Computed values

PBEsol run on Ti₂MoGa₂ (P4/mbm) (remark: doubtful: the cell is unstable against strain in DFT) finished: elastic constant C11 = 164.2 GPa, elastic constant C12 = 247.8 GPa, elastic constant C13 = 98.61 GPa, elastic constant C33 = 227.7 GPa, elastic constant C44 = 114.8 GPa
SevenNet-l3i5 (machine-learned potential) run on Pd₅Au₄Bi (P4/mmm) finished: elastic constant C11 = 125.2 GPa, elastic constant C12 = 139.2 GPa, elastic constant C13 = 104.6 GPa, elastic constant C33 = 114.2 GPa, elastic constant C44 = 20.44 GPa
r2SCAN run on KGaTe₂ (I4̄2d) (remark: doubtful: the cell is unstable against strain in DFT) finished: elastic constant C11 = 47.74 GPa, elastic constant C12 = 18.97 GPa, elastic constant C13 = 15.05 GPa, elastic constant C33 = 17.60 GPa, elastic constant C44 = 10.67 GPa
PBEsol run on ZrPd₄Zn₅ (P4/mmm) (remark: doubtful: the cell is unstable against strain in DFT) finished: elastic constant C11 = 144.2 GPa, elastic constant C12 = 170.9 GPa, elastic constant C13 = 137.9 GPa, elastic constant C33 = 184.6 GPa, elastic constant C44 = 86.03 GPa
SevenNet-0 (machine-learned potential) run on Pt₂NiTe₆ (P3̄1m) finished: elastic constant C11 = 57.17 GPa, elastic constant C12 = 44.07 GPa, elastic constant C13 = 15.22 GPa, elastic constant C33 = 13.63 GPa, elastic constant C44 = -4.29 GPa, highest zone-centre vibration of the computed cell = 173.8 cm⁻¹
HISS+SOC run on hexagonal strontium nickelate (remark: doubtful: the cell is unstable against strain in DFT) finished: elastic constant C11 = 200.0 GPa, elastic constant C12 = 65.51 GPa, elastic constant C13 = 37.02 GPa, elastic constant C33 = 331.6 GPa, elastic constant C44 = -18.44 GPa
PBEsol run on Ti₄C₃Bi (R3̄m) (remark: doubtful: the cell is unstable against strain in DFT) finished: elastic constant C11 = 335.4 GPa, elastic constant C12 = 124.7 GPa, elastic constant C13 = 79.47 GPa, elastic constant C33 = 222.9 GPa, elastic constant C44 = -75.69 GPa
EAM (force field) run on Zr2Ag3 (I4/mmm) (remark: doubtful: it relaxed to a cell whose proportions differ from the given one's by over 8%) finished: elastic constant C11 = 105.8 GPa, elastic constant C12 = 107.7 GPa, elastic constant C13 = 101.1 GPa, elastic constant C33 = 113.0 GPa, elastic constant C44 = 55.91 GPa